Calculated properties

compound, space group, case, functional, result
Hf3 O8 W1, Pmmm, (001)-plane biaxial strain: +3%, CHGNet 0.3.0 (machine-learned potential), atomic volume 11 Å^3/atom
Co2 Ir1 Ni1, P3m1, -, LAK, net magnetization 1.3 μ_B/atom